| Formula | Symmetry | System | Theory | Remark | Result |
|---|---|---|---|---|---|
| CuNi | - | thin (001)-oriented layer, thickness ≈ 12 Å, Ag substituted for the outermost Cu | r²SCAN | doubtful | work function 4.74 eV |
| TiV2Se6 | - | sheet | DFT-LDA | - | density of states within about 0.4 eV of the Fermi level 0.550 states/eV per atom; spin polarisation near the Fermi level 9.03 %; largest spin moment on one atom 0.789 μB |
| Ca3Mg5C16 | Fmmm | - | DFT-LDA | doubtful: it includes the strain energy of another functional's geometry | energy of mixing from MgC2 and CaC2 in the P42/mnm structure 12.84 meV/atom |
| GaGeSb | R3̄m, #166 | - | GGA-PBEsol | - | lowest optical phonon at the zone centre (negative if imaginary) 38.48 cm⁻¹ |
| Pd₄Sr₂P₃ | I4̄m2, #119 | - | HISS | - | density of states within about 0.2 eV of the Fermi level 0.280 states/eV per atom |
| BaAl4O7 | C2/c | neutral O vacancy (site 3 of 4), 48-atom cell | GGA-PBEsol | - | calculated widest gap near the Fermi level 3.122 eV; calculated gap between filled and empty levels 3.122 eV |
| Rh₃YP(1 0 0) surface | I4mm, #107 | slab thickness = 3.9 Å | r²SCAN | - | mean distance to the nearest neighbour 2.329 Å; distance between the film's outermost nuclei 2.119 Å; shortest distance between two atoms 2.219 Å |
| MgZn3Se4 | I-42m | Ag substituting for Zn (site 1 of 2), 1 in 12 | HSE | - | calculated gap between filled and empty levels 0.000 eV |
| spinel Ti₂MgO₄ | - | Ni_{Ti} defect, 25% Ni substitution | v2-sregTM | - | largest spin moment on one atom 1.566 μB |
| Bi₅ZnSr₈ | I4̄, #82 | neutral V_{Bi} defect (site 1 of 2), 28-atom supercell | GGA-PBEsol | - | density of states within about 0.4 eV of the Fermi level 0.551 states/eV per atom |
| Ag3TeS3 | P21/m | P substituting for S (site 3 of 3), 1 in 12 | r2SCAN+SOC | - | density of states within about 0.4 eV of the Fermi level 0.188 states/eV per atom |
| MnTe₂(0 0 1) surface | Pa3̄, #205 | slab thickness = 6.3 Å | BLYP | - | work function 4.04 eV |
| FeMgCs₂H₆ | P3̄m1, #164 | - | DFT-LDA | - | electron effective mass 0.97 electron masses |
| Hägg carbide chi-Fe₅C₂(0 0 1) surface | - | slab thickness = 7.3 Å | HSE | doubtful: it includes the strain energy of another functional's geometry | surface energy 1.82 J/m² |
| Al3Ga3NP3As2 | Pm | - | PBE0 | - | calculated band gap 1.41 eV |
| In4N2PAs | P-42m | S substituting for P, 1 in 4 | HSE | - | calculated gap between filled and empty levels 0.000 eV |
| PbZnCa(112̄0) surface | P6₃mc, #186 | slab thickness = 11.8 Å | r²SCAN | - | mean distance to the nearest neighbour 2.871 Å; distance between the film's outermost nuclei 9.973 Å; shortest distance between two atoms 2.764 Å |
| alpha-SnO | P4/nmm | - | r2SCAN+rVV10 | - | density of states within about 0.2 eV of the Fermi level 0.034 states/eV per atom |
| OsAlO4 | P21/c | - | DFT-LDA | - | magnetic moment 0.08 μB per atom |
| CdLi₄N₂ | C2/m, #12 | - | GGA-PBEsol | - | onset of strong absorption (10 per μm) 1.965 eV; reflectance at 589 nm 32.65 %; refractive index at 589 nm 3.509; extinction coefficient at 589 nm 0.714; refractive index at 193 nm 1.520; extinction coefficient at 193 nm 1.228 |
| Ti2V2N | P4/mmm | - | GGA-PBEsol | - | density of states within about 0.4 eV of the Fermi level 0.928 states/eV per atom; shear modulus (Hill average) 82.97 GPa; Young's modulus (Hill average) 219.2 GPa; Poisson's ratio (Hill average) 0.321; longitudinal speed of sound in a polycrystal 7.587 km/s; transverse speed of sound in a polycrystal 3.897 km/s |
| ZrAg₂Sr₂S₅(0 1 0) surface | C2/m, #12 | slab thickness = 7.7 Å | TPSS | doubtful: it includes the strain energy of another functional's geometry | surface energy 0.51 J/m² |
| 2H-CuYO₂ | P6₃/mmc, #194 | Au_{Cu} defect, on 1 of 8 sublattice sites | HSE | - | lattice constant a 3.530 Å; lattice constant c 11.47 Å; mean distance from the doped site to its 2 nearest neighbours 1.978 Å; change in volume per atom 0.935 % |
| GaAlZn₄Ag₂Se₈ | Amm2, #38 | - | PET-MAD-S 1.6 (machine-learned potential) | - | transverse speed of sound in a polycrystal 2.075 km/s; elastic Debye temperature 241.0 K |
| Pt₂Ge | P31m, #157 | Pb_{Pt} defect (11-fold site), on 1 of 18 sublattice sites | SCAN+rVV10 | doubtful: it includes the strain energy of another functional's geometry | substitution energy 1.64 eV |
| Sb4STe5 | C2/m | sheet, 2 layers | HLE16 | - | calculated band gap 0.82 eV |
| La₈Sb₅Te | I4̄, #82 | neutral V_{Sb} defect (site 1 of 2), 28-atom supercell | HSE | - | density of states within about 0.4 eV of the Fermi level 0.851 states/eV per atom |
| ZnCaSbH | R3̄m, #166 | - | MACE-MPA-0 (machine-learned potential) | - | volume 20.9 Å³ per atom |
| Ru₃IrO₈ | Immm, #71 | - | GGA-PBEsol | - | bulk modulus 290 GPa |
| Ti₂CaSrN₄ | P4mm, #99 | neutral Srᵢ defect, 32-atom supercell | DFT-LDA | doubtful | net spin moment of the cell 0.000 μB |
| Y2TiPt3Al4 | P-4m2 | neutral Y-on-Pt antisite (5-fold site), 30-atom cell | r2SCAN+D3(BJ)-ATM | - | density of states within about 0.4 eV of the Fermi level 0.561 states/eV per atom |
| Nb₂Ti₂CN₃(1 1 0) surface | P4mm, #99 | slab thickness = 8.7 Å | r²SCAN | - | work function 3.05 eV |